Calculations on MnFe2Al [R-3m, #166] (-1% biaxial strain in the (11-20) plane) with LDA yield a lattice constant a of 3.901 Å, a lattice constant c of 9.479 Å, a density of 7.659 g/cm³, a mean distance to the nearest neighbour of 2.368 Å, a shortest distance from Fe to its first shell of neighbours of 2.366 Å and a longest distance from Fe to its first shell of neighbours of 2.406 Å.
Calculations on Al5InAs6 [P31m] with r2SCAN yield an electron effective mass of 0.49 electron masses.
With rev-vdW-DF2, we obtain for Sc2Ge2Te5 [P-3m1, #164] (+3% biaxial strain in the (0001) plane) a computed smallest direct gap of 0.673 eV.
Calculations on Y3GeN3O2 [Fmm2, #42] with MACE-MPA-0 (machine-learned potential) yield a formation energy of -1.85 eV per atom.